DFT results

Within HSE06, SrLaCuSe3 (space group Pnma) is found to have a calculated minimum direct band gap of 1.14 eV and a calculated E_g^SOC of 1.03 eV.
Within HSE06, Cu2Ge(PO4)2(OH)2·4H2O (space group P21/c) is found to have a calculated minimum direct band gap of 4.74 eV.
KLiCdO2 (space group C2/m) was studied in HSE06, where its calculated minimum direct band gap equals 2.80 eV and its calculated E_g^SOC equals 2.80 eV.
Ba2CuMgMo2F14 (space group C2/c) was studied in HSE06, where its calculated minimum direct band gap equals 2.38 eV.